{"compound": "ordered GaP0.2As0.2Sb0.6", "space_group": "R3m", "method": "r2SCAN0+SOC", "calculated energy band gap [eV]": 0.7}
{"compound": "C2 La5 Si1 Sn1 Y1", "space_group": "Immm", "method": "HSE06", "calculated energy band gap [eV]": 0.0}
{"compound": "CaLa2ZrO6", "space_group": "R-3", "method": "SG4", "C13 [GPa]": 39.60, "C33 [GPa]": 139.2, "C44 [GPa]": 48.66, "Voigt-Reuss-Hill Poisson ratio ν_VRH": 0.260, "polycrystalline longitudinal elastic wave velocity vl [km s⁻¹]": 5.526, "shear sound speed (polycrystalline) [km s⁻¹]": 3.146}
{"compound": "Fe1 Ga1 Ir1 Ti1", "space_group": "F-43m", "method": "HSE06", "cell volume per atom [Å³/atom]": 13}
{"compound": "As1 B1 Ga1 N1", "space_group": "P-6m2", "system": "pressurized to 1 GPa", "method": "HSE06+D3", "cell volume per atom [Å³/atom]": 16}
{"compound": "Ni1 Rh4", "space_group": "I4/m", "method": "MACE-MPA-0 (machine-learned potential)", "cell volume per atom [Å³/atom]": 14}
{"compound": "Al2 In1", "space_group": "R-3m", "method": "HSE06", "DOS within ~0.2 eV of EF [states/eV per atom]": 0.315, "G_VRH [GPa]": 10.76, "Hill-averaged Young's modulus [GPa]": 29.93, "C11 [GPa]": 67.81, "C12 [GPa]": 42.18, "C13 [GPa]": 30.72}
{"compound": "AgCu2Sn", "space_group": "Amm2", "method": "PBEsol", "lowest zone-center optical phonon frequency (negative if imaginary) [cm^-1]": 50.17}
{"compound": "Li1 Na2 O3", "space_group": "Cm", "method": "MACE-MPA-0 (machine-learned potential)", "cell volume per atom [Å³/atom]": 13}
{"compound": "ZnPbHg2SeTe3", "space_group": "Pmm2", "method": "r2SCAN-L", "remark": "doubtful: it relaxed to a cell whose proportions differ from the given one's by over 8%", "calculated energy band gap [eV]": 0.2}
{"compound": "Lu2SbTe", "space_group": "C2/m", "method": "r²SCAN", "unit cell dimension a [Å]": 7.410, "b-axis lattice constant [Å]": 4.285, "unit-cell edge length c [Å]": 7.423, "crystallographic density Dx [g/cc]": 8.958, "mean nearest-neighbour (NN) spacing [Å]": 3.002, "Lu–neighbour distance averaged over the 6 closest atoms [Å]": 3.029}
{"compound": "Hf3 O2 S2 Sc1", "space_group": "P3m1", "system": "keeping the ScHf3C2S2 lattice", "method": "HSE06", "DOS within ~0.2 eV of EF [states/eV per atom]": 0.477}